formula  symmetry  method  result
trigonal Mg7PtGe2  #156  DFT-r2SCAN  energy of formation -0.39 eV/atom
orthorhombic LiAg3O2  #72  DFT-r2SCAN  elastic constant (C11) 106 GPa; elastic constant (C12) 68.4 GPa; elastic constant (C13) 48.3 GPa; elastic constant (C22) 104 GPa; elastic constant (C23) 60.9 GPa; elastic constant (C33) 158 GPa
orthorhombic WNiPd  #63  DFT-r2SCAN  resistivity times mean free path along worst axis 16.8 ×10⁻¹⁶ Ω m²
Cs2BaSnO4  I-4  r²SCAN+rVV10  electron mass (in the ab plane) 0.43 m_e; electron mass (along c) 0.42 m_e